Computed values

compound  symmetry  case  method  remark  result  experiment
RuTe2  Pa-3  at 3 GPa  r2SCAN meta-GGA  -  cell length a 6.389 Å; theoretical density 9.072 g cm⁻³; average nearest-neighbor distance ⟨d_NN⟩ 2.645 Å; shortest center-to-vertex distance in the Te coordination polyhedron 2.645 Å; maximum first-shell Te–neighbour separation r_max 2.810 Å; volume change -2.327 %  RuTe2 (C2 (pyrite type), Pa-3) at ambient pressure: a = 6.36 Å; RuTe2 (pyrite, Pa-3) at ambient pressure: density 9.066 g/cm³
MgZr6Sn  P-6m2  -  DFT (PBEsol)  -  cell length a 6.243 Å; lattice parameter c 5.117 Å; theoretical density 6.637 g cm⁻³; average nearest-neighbor distance ⟨d_NN⟩ 3.099 Å  -
tetragonal NiPdGe  #129  -1.5% isotropic strain within the (110) plane  r2SCAN meta-GGA  -  cell length a 3.608 Å; lattice parameter c 6.121 Å; theoretical density 9.912 g cm⁻³; average nearest-neighbor distance ⟨d_NN⟩ 2.372 Å; shortest center-to-vertex distance in the Pd coordination polyhedron 2.432 Å; maximum first-shell Pd–neighbour separation r_max 3.113 Å  unstrained NiPdGe (PbFCl type, P4/nmm): a = 3.595, c = 6.272 Å (X-ray diffraction), density 9.74 g/cm³ (X-ray density, X-ray diffraction)
monoclinic Zn4Cd2MgO7  #8  -  HSE06 hybrid DFT  -  cell length a 10.33 Å; unit-cell parameter b 3.087 Å; lattice parameter c 9.427 Å; theoretical density 6.916 g cm⁻³; average nearest-neighbor distance ⟨d_NN⟩ 2.121 Å; conventional-cell β 96.01 °  -
monoclinic Mg3S2Se  #9  -  HSE06 hybrid DFT  -  cell length a 7.051 Å; unit-cell parameter b 12.22 Å; lattice parameter c 7.046 Å; theoretical density 2.506 g cm⁻³; average nearest-neighbor distance ⟨d_NN⟩ 2.471 Å; conventional-cell β 109.4 °  -
trigonal Zn5Mg3S8  #156  -  r2SCAN meta-GGA  -  cell length a 3.878 Å; lattice parameter c 25.42 Å; theoretical density 3.291 g cm⁻³; average nearest-neighbor distance ⟨d_NN⟩ 2.356 Å  -
orthorhombic Zn3MgO4  #65  -3.6% uniaxial strain parallel to [100]  r2SCAN meta-GGA  -  cell length a 5.803 Å; unit-cell parameter b 8.670 Å; lattice parameter c 3.027 Å; theoretical density 6.203 g cm⁻³; average nearest-neighbor distance ⟨d_NN⟩ 2.094 Å; shortest center-to-vertex distance in the O coordination polyhedron 2.086 Å  -
LiNbO3-type ZnGeO3  -  -2% uniaxial strain parallel to [11-20]  r2SCAN meta-GGA  -  cell length a 5.019 Å; lattice parameter c 13.12 Å; theoretical density 6.567 g cm⁻³; average nearest-neighbor distance ⟨d_NN⟩ 1.881 Å; shortest center-to-vertex distance in the Ge coordination polyhedron 1.852 Å; maximum first-shell Ge–neighbour separation r_max 1.967 Å  -
ZnTe  P6422  -2.4% biaxial strain in the (11-20) plane  HSE06 hybrid DFT  -  cell length a 4.258 Å; lattice parameter c 9.496 Å; theoretical density 6.313 g cm⁻³; average nearest-neighbor distance ⟨d_NN⟩ 2.662 Å; shortest center-to-vertex distance in the Te coordination polyhedron 2.658 Å; maximum first-shell Te–neighbour separation r_max 2.692 Å  unstrained ZnTe (cubic, F-43m): density 5.67 g/cm³ (single crystal)
cubic PbCo2Sc  #225  -  r2SCAN meta-GGA  -  cell length a 6.298 Å; theoretical density 9.839 g cm⁻³; average nearest-neighbor distance ⟨d_NN⟩ 2.727 Å  -
orthorhombic PdRb2Se2  #71  -  r2SCAN meta-GGA  -  cell length a 3.807 Å; unit-cell parameter b 7.667 Å; lattice parameter c 10.15 Å; theoretical density 4.882 g cm⁻³; average nearest-neighbor distance ⟨d_NN⟩ 2.904 Å; mean nearest-neighbour (NN) distance of palladium for a coordination number of 4 2.506 Å  -
trigonal CuAcTeO6  #149  -  HSE06 hybrid DFT  -  cell length a 5.157 Å; lattice parameter c 5.394 Å; theoretical density 6.873 g cm⁻³; average nearest-neighbor distance ⟨d_NN⟩ 1.992 Å  -
tetragonal Cu2ScLuO2Se2  #99  -  HSE06 hybrid DFT  -  cell length a 3.755 Å; lattice parameter c 8.762 Å; theoretical density 7.216 g cm⁻³; average nearest-neighbor distance ⟨d_NN⟩ 2.312 Å  -
tetragonal Zn4As2IBr  #82  -  r2SCAN meta-GGA  -  cell length a 5.930 Å; lattice parameter c 11.89 Å; theoretical density 4.908 g cm⁻³; average nearest-neighbor distance ⟨d_NN⟩ 2.477 Å  -
monoclinic V2ZnO6  #5  +1.5% isotropic strain within the (100) plane  DFT (PBEsol)  doubtful  cell length a 9.938 Å; ε_zz (z normal to the (100) plane) 0.806 %  -
rhombohedral KCsO  #160  -  DFT (PBEsol)  -  cell length a 4.105 Å; theoretical density 3.426 g cm⁻³; average nearest-neighbor distance ⟨d_NN⟩ 2.687 Å  -